According to DFT (LDA), PbSi2S (space group Cm) has a heat of formation of 0.02 eV/atom.
As measured, unstrained LaAgOS (P4/nmm) has a density of 6.3 g/cm³ (directly measured, not from X-ray cell, measured density). At the DFT-PBE level, LaAgOS (space group P3m1, trigonal) (-0.8% biaxial strain in the (0001) plane) shows a cell length a of 4.163 Å, a c lattice constant of 5.878 Å, a theoretical density of 5.550 g/cm^3, an average nearest-neighbour interatomic distance of 2.403 Å, a shortest O–X distance (X in the first shell) of 2.403 Å and a distance from O to its farthest first-shell neighbor of 2.403 Å.
Experiment gives unstrained HfO2 (phase not stated) a band gap of 5.8 eV (approximate value). According to HSE06@PBE, t-HfO2 (-2% biaxial strain in the (001) plane) has a calculated band gap Eg of 6.42 eV.
According to PW91, KLaHf2O6 (space group Amm2, orthorhombic) has a calculated band gap Eg of 3.52 eV.